With MVS, we obtain for Mo substituting for Si in TaSi2 (space group P3112) (1 in 18) a density of states within about 0.4 eV of the Fermi level of 0.314 states/eV per atom.
Calculations on a PbO2(001) slab (space group Pnma) (film thickness 8.5 Å) with DFT-LDA (remark: doubtful: the cells may differ in a second way, such as a distortion that only some of them made, so their differences needn't come from the stated change) yield an electron affinity of 7.86 eV.
With PET-OMat-S+D3(BJ) (machine-learned potential), we obtain for Ge_P (site 4 of 4) in In2GaBP4 (space group Pm) (on 1 of 16 sublattice sites) a substitution energy of 0.20 eV.
With GGA-PBEsol, we obtain for Hf4Zr4Ir4CoNi3 (space group P-43m) a volume of 16.5 Å³ per atom.
Calculations on CaAlSiN3 (space group P2_1) with DFT-LDA yield an electron effective mass of 1.11 electron masses.
Calculations on a SrGaSiH(11-20) slab (space group P3m1) (film thickness 8.3 Å) with DFT-LDA yield an electron affinity of 3.63 eV.
With vdW-DF3-opt2, we obtain for a NbMo(100) slab (space group P4/nmm) (film thickness 6.8 Å) a density of states within about 0.2 eV of the Fermi level of 1.170 states/eV per atom.
Calculations on Sb_Ge in BaZrGeO5 (space group C2/c) (on 1 of 4 sublattice sites) with r2SCAN+rVV10 yield a net spin moment of the cell of 1 μB and a largest spin moment on one atom of 0.201 μB.
With GGA-PBEsol, we obtain for MgIrCoAl (space group F-43m) a density of states within about 0.2 eV of the Fermi level of 0.612 states/eV per atom, a mean Fermi velocity of 4.459 10⁵ m/s, a shear modulus (Hill average) of 96.07 GPa, a Young's modulus (Hill average) of 243.5 GPa, an elastic constant C11 of 273.0 GPa and an elastic constant C12 of 125.0 GPa.
Calculations on Ni6CoCu2In6 (space group R-3) with PBEsol+DMFT yield a largest lasting moment of a d shell in the paramagnet of 1.722 μB and a largest instantaneous moment of a d shell of 1.902 μB.
With GGA-PBEsol, we obtain for an ordered W0.75Mo0.25C(100) slab (space group Imm2) (film thickness 5.8 Å) a surface energy of 4.06 J/m².
Calculations on a U2Fe2Sn(100) slab (space group P4/mbm) (film thickness 3.6 Å) with GGA-PBEsol (remark: doubtful) yield a work function of 3.15 eV.
Calculations on the (110) surface of YAl (space group Pm-3m) (5.0 Å film) with HSE yield a density of states within about 0.2 eV of the Fermi level of 0.448 states/eV per atom.
With r²SCAN, we obtain for Cr_Ti^0 in TiV2Cr (space group P4/mmm) (calculated in a cell of 32 atoms) a density of states within about 0.4 eV of the Fermi level of 1.348 states/eV per atom.
With r²SCAN, we obtain for Sb2Si2O7 (space group C2/m) a formation energy of -2.20 eV per atom.
With SCAN, we obtain for LaPd4Se2 (space group P4_2/mnm) a density of states within about 0.4 eV of the Fermi level of 0.467 states/eV per atom.
With HSE, we obtain for V_Sn^0 (site 1 of 2) in a sheet of MgSn3O4 (32-atom supercell, referenced to the pure elements) a formation energy of 2.82 eV.
Calculations on an In2STe2(100) slab (space group Imm2) (film thickness 4.4 Å) with HSE12 (remark: doubtful: it includes the strain energy of another functional's geometry) yield a surface energy of 0.25 J/m².
Calculations on a Cd2OS(110) slab (space group I-42d) (film thickness 5.8 Å) with HSE yield a mean distance to the nearest neighbour of 2.214 Å, a distance between the film's outermost nuclei of 4.873 Å and a shortest distance between two atoms of 2.094 Å.
With r²SCAN, we obtain for As substituting for Se (site 3 of 10) in a sheet of Hf2Sn2PtSe10 (5% As) (remark: doubtful) a net spin moment of the cell of 1 μB.
With r²SCAN, we obtain for a SrNiGeN(100) slab (space group P4/nmm) (film thickness 7.5 Å) a density of states within about 0.2 eV of the Fermi level of 0.195 states/eV per atom.
With GGA-PBEsol, we obtain for V_Sc^0 in CaScSb (space group P4/nmm) (calculated in a cell of 24 atoms) a density of states within about 0.4 eV of the Fermi level of 1.009 states/eV per atom.
Calculations on RuCo3Ni3Zn (space group Fmm2) with SCAN+rVV10 (remark: doubtful: it includes the strain energy of another functional's geometry) yield a formation energy of 0.04 eV per atom.
With HSE, we obtain for a neutral S vacancy in GaS (space group Pnnm) (64-atom cell) a calculated widest gap near the Fermi level of 1.999 eV and a calculated gap between filled and empty levels of 1.999 eV. As measured, undoped GaS (phase not stated) has a band gap of 2.5 eV (indirect, bulk).
Calculations on a nanosheet of LuHCl with r²SCAN yield a work function of 3.10 eV.
With HSE, we obtain for a (110) film of Pd8Te (about 12 Å thick, with Pt for the outermost Pd) a density of states within about 0.2 eV of the Fermi level of 0.690 states/eV per atom.
Calculations on a PbTe2(100) slab (space group Pnnm) (film thickness 9.2 Å) with GGA-PBEsol yield a surface energy of 0.36 J/m².
Calculations on a Nb4W5(100) slab (space group I4/mmm) (film thickness 9.6 Å) with r2SCAN+D3(BJ)-ATM yield a calculated band gap of 0.00 eV.
Calculations on SrGe2 (space group R-3m) with optPBE-vdW (remark: doubtful: it includes the strain energy of another functional's geometry) yield a formation energy of -0.53 eV per atom.
With GGA-PBEsol, we obtain for La2NiCuSi4 (space group C2) a density of states within about 0.4 eV of the Fermi level of 0.317 states/eV per atom.
With r²SCAN, we obtain for Hf_Lu in beta-Lu2Si2O7 (on 1 of 6 sublattice sites) (remark: doubtful: differences from other cells or methods may come from unequal k-meshes, smearings or other settings) a largest spin moment on one atom of 0.341 μB.
With rVV10, we obtain for BaCuSi (space group P4/nmm) (remark: doubtful: it includes the strain energy of another functional's geometry) a formation energy of -0.24 eV per atom.